DFT results

According to r2SCAN meta-GGA, YLuH4S4Cl2 (Pm, #6) has a theoretical density of 3.482 g/cm³, an average nearest-neighbor distance ⟨dNN⟩ of 1.812 Å, a cell parameter a of 7.492 Å, a b of 3.831 Å, a lattice parameter c of 7.965 Å and a β (conventional cell) of 103.0 °. According to DFT (PBEsol), NaGeP (R3m, #160) has a CBM effective mass of 0.27 m₀. According to vdW-DF2, CsH2N (Cm, #8) (+2% (100) biaxial strain, out-of-plane dimension fixed) has a strain-induced change in total energy of 0.935 meV atom⁻¹ and an avg. in-plane stress (+ = tension) of 0.593 GPa. At the r2SCAN meta-GGA level, the calcium tin selenide CaSn2Se3 (I4/mmm, #139) shows a cell volume per atom of 27.1 Å³ per atom.